tetragonal HfZr4C5 [I4/mmm], (110) face, 9.3 Å slab; DFT-r2SCAN; mean nearest-neighbour (NN) spacing 2.291 Å; geometric slab thickness excluding atomic radii 7.005 Å; min. internuclear distance 2.221 Å
monoclinic LaPtNi2 [C2/m], neutral nickel vacancy defect (VNi), 36-atom cell, chemical potentials of the pure elements; DFT-PBEsol (remark: doubtful: it relaxed to a cell whose proportions differ from the given one's by over 8%); formation energy E_f 1.33 eV
tetragonal BeAg2SnS4 [I-42m], (100) face, 13.1 Å slab; DFT-HSE06; conduction band minimum below the vacuum level 4.26 eV
monoclinic HfTiSi2O8 [Pm], erbium incorporated on the hafnium sublattice (ErHf), site fraction 1/4; PET-OMat-S+D3(BJ) (machine-learned potential); substitution energy 2.19 eV